amorphous InGaZnO4 (cooled at 3 K/ps), O atom (bonded to 3 In and 1 Ga at 1.90 to 2.23 Å), defect-free, quenched sample 1
functional: LAK on r2SCAN geometries
remark: such values missed their lab check; a learned potential made the glass; the sign means little, as η is near 1
¹⁷O quadrupolar coupling constant C_Q: -2.90 MHz